compound; system; functional; remark; isotropic hyperfine coupling constant of ¹⁷⁷Hf [MHz]; axial hyperfine constant b of hafnium-177 with A∥ = a + 2b [MHz]
monoclinic HfO2; gold dopant on a hafnium site (AuHf), charge -2, spin 1/2, about C1 symmetry, nucleus: Hf with 7 O at 2.05 to 2.29 Å, 3.04 Å from the atom with the most spin; HSE06; "hardly checked against measurements for such a metal; the isotropic part lacks core polarization"; -5.31; -0.24